Calculated properties

According to ωB97X-D3(BJ), the transition state for gas-phase ligand exchange between InHCl2 and SiH4 to give InH2Cl and SiH3Cl (S = 0 pathway) has a magnitude of the imaginary wavenumber of 359 cm-1, an In–Si distance for the extra bond between the two reactants of 3.10 angstrom, a Mayer bond order of the additional In–Si bond between the two reactants of 0.18 and a total Hirshfeld charge of the reactant 1 fragment of 0.01 e.
According to ωB97X-D3(BJ), the first-order saddle point on the gas-phase protolysis pathway from Al(CH3O)(CH3)Cl + CH3OH to Al(CH3O)2Cl + CH4 (S = 0 pathway) has a magnitude of the imaginary wavenumber of 1345 cm-1, an Al–H distance for the extra bond between the two reactants of 1.79 angstrom, a Mayer bond order of the additional Al–H bond between the two reactants of 0.16 and a total Hirshfeld charge of the reactant 1 fragment of -0.04 e.
At the ωB97X-D3(BJ) level, the transition state of the gas-phase protolysis Cu(acac)2 + HN(CH3)2 → Cu(N(CH3)2)(acac) + Hacac (doublet path; Hacac: acetylacetone (enol), acac: acetylacetonate) shows a magnitude of the imaginary wavenumber of 66 cm-1, a total Hirshfeld charge of the reactant 1 fragment of 0.02 e and an integrated spin density on the atoms of reactant 1 of 0.60.
According to ωB97X-D3(BJ), the transition state of the gas-phase protolysis Ru(EtCp)(dmpd) + HCOOH → Ru(HCOO)(dmpd) + EtCpH (singlet path; EtCpH: 1-ethylcyclopentadiene, dmpd: 2,4-dimethylpentadienyl) has a magnitude of the imaginary wavenumber of 220 cm-1 and a total Hirshfeld charge of the reactant 1 fragment of 0.54 e.
According to ωB97X-D3(BJ), the transition state of the gas-phase ligand exchange Pt(CH3)3Cp + SiH3N(CH3)2 → Pt(N(CH3)2)(CH3)2Cp + SiH3CH3 (S = 0 pathway) has a magnitude of the imaginary wavenumber of 132 cm-1, a Pt–Si distance for the extra bond between the two reactants of 2.77 angstrom, a Mayer bond order of the additional Pt–Si bond between the two reactants of 0.15 and a total Hirshfeld charge of the reactant 1 fragment of 0.19 e.
According to ωB97X-D3(BJ), the transition state for gas-phase ligand exchange between VCl4 and Si2H6 to give VHCl3 and SiH3SiH2Cl (along the doublet reaction coordinate) has a magnitude of the imaginary wavenumber of 273 cm-1, a V–Si distance for the extra bond between the two reactants of 2.89 angstrom, a Mayer bond order of the additional V–Si bond between the two reactants of 0.27, a total Hirshfeld charge of the reactant 1 fragment of -0.06 e and an integrated spin density on the atoms of reactant 1 of 1.03.
According to ωB97X-D3(BJ), the activated complex through which GeH4 oxidatively adds to RhCl3 in the gas phase to yield RhH(GeH3)Cl3 (S = 0 pathway) has a magnitude of the imaginary wavenumber of 115 cm-1 and a total Hirshfeld charge of the reactant 1 fragment of -0.15 e.
At the ωB97X-D3(BJ) level, the transition state of the gas-phase abstraction Al(CH3CH(CH3)O)(CH3)2 + F → Al(CH3C(CH3)O)(CH3)2 + HF (doublet path) shows a magnitude of the imaginary wavenumber of 334 cm-1, an Al–F distance for the extra bond between the two reactants of 1.82 angstrom, a Mayer bond order of the additional Al–F bond between the two reactants of 0.65, a total Hirshfeld charge of the reactant 1 fragment of 0.20 e and an integrated spin density on the atoms of reactant 1 of 0.90.
According to ωB97X-D3(BJ), the transition state for gas-phase ligand exchange between In(CH3)3 and SiF4 to give In(CH3)2F and SiF3CH3 (S = 0 pathway) has a magnitude of the imaginary wavenumber of 193 cm-1 and a total Hirshfeld charge of the reactant 1 fragment of 0.18 e.
At the ωB97X-D3(BJ) level, the transition state of the gas-phase oxidative addition Pt(CH3)2(cod) + N2H4 → Pt(CH3)2(NH2)2(cod) (singlet path; cod: 1,5-cyclooctadiene) (remark: spin-contaminated) shows a magnitude of the imaginary wavenumber of 862 cm-1, a total Hirshfeld charge of the reactant 1 fragment of 0.02 e and an absolute net spin density on the first-reactant fragment of 0.39.
According to ωB97X-D3(BJ), the transition state of the gas-phase protolysis MoH2(EtCp)2 + HCl → MoH(EtCp)2Cl + H2 (S = 0 pathway) has a magnitude of the imaginary wavenumber of 645 cm-1, a Mo–H distance for the extra bond between the two reactants of 2.39 angstrom, a Mayer bond order of the additional Mo–H bond between the two reactants of 0.16 and a total Hirshfeld charge of the reactant 1 fragment of 0.56 e.
According to ωB97X-D3(BJ), the transition state of the gas-phase protolysis Ni(CH2CHCH2)2 + CH3C(O)OH → Ni(CH2CHCH2)(CH3C(O)O) + CH3CHCH2 (S = 0 pathway) has a magnitude of the imaginary wavenumber of 1200 cm-1, a Ni–H distance for the extra bond between the two reactants of 1.89 angstrom, a Mayer bond order of the additional Ni–H bond between the two reactants of 0.16 and a total Hirshfeld charge of the reactant 1 fragment of 0.21 e.